Calculated properties

According to r²SCAN, SnRu5Zr2Si2 [P4/mbm, #127] has a small-sphere absorption in water over the 400–700 nm range of 8.4 μm²/μm³ and a small-sphere absorption in water over the 700–1350 nm range of 2.7 μm²/μm³. According to r²SCAN, Pd4Sr2GeP3 [P-4m2, #115] has a small-sphere absorption in water over the 400–700 nm range of 35 μm²/μm³ and a small-sphere absorption in water over the 700–1350 nm range of 6.2 μm²/μm³. According to r²SCAN, Sc4MgRhGa2 [R-3m] has a small-sphere absorption in water over the 400–700 nm range of 17 μm²/μm³ and a small-sphere absorption in water over the 700–1350 nm range of 6.0 μm²/μm³. According to r²SCAN, Ag3La [Cmcm, #63] has a small-sphere absorption in water over the 400–700 nm range of 27 μm²/μm³ and a small-sphere absorption in water over the 700–1350 nm range of 5.5 μm²/μm³. According to r²SCAN, Ni2USi2 [I4/mmm, #139] has a small-sphere absorption in water over the 400–700 nm range of 19 μm²/μm³ and a small-sphere absorption in water over the 700–1350 nm range of 5.1 μm²/μm³. At the r²SCAN level, AlNbY [P4/nmm, #129] shows a small-sphere absorption in water over the 400–700 nm range of 17 μm²/μm³ and a small-sphere absorption in water over the 700–1350 nm range of 5.7 μm²/μm³. At the r²SCAN level, TiZr2Mg [P4/mmm, #123] shows a small-sphere absorption in water over the 400–700 nm range of 13 μm²/μm³ and a small-sphere absorption in water over the 700–1350 nm range of 3.4 μm²/μm³. According to r²SCAN, HfGeS [P4/nmm, #129] has a small-sphere absorption in water over the 400–700 nm range of 11 μm²/μm³ and a small-sphere absorption in water over the 700–1350 nm range of 6.9 μm²/μm³. At the r²SCAN level, ScGe [I4_1/amd, #141] shows a small-sphere absorption in water over the 400–700 nm range of 14 μm²/μm³ and a small-sphere absorption in water over the 700–1350 nm range of 6.1 μm²/μm³. According to r²SCAN, Al3Pt2NiZrHf2 [Amm2, #38] has a small-sphere absorption in water over the 400–700 nm range of 13 μm²/μm³ and a small-sphere absorption in water over the 700–1350 nm range of 3.9 μm²/μm³. According to r²SCAN, Nb3AsTe3 [P6_3/m, #176] has a small-sphere absorption in water over the 400–700 nm range of 12 μm²/μm³ and a small-sphere absorption in water over the 700–1350 nm range of 6.5 μm²/μm³. According to r²SCAN, Au5Zr [P-62m, #189] has a small-sphere absorption in water over the 400–700 nm range of 13 μm²/μm³ and a small-sphere absorption in water over the 700–1350 nm range of 8.7 μm²/μm³.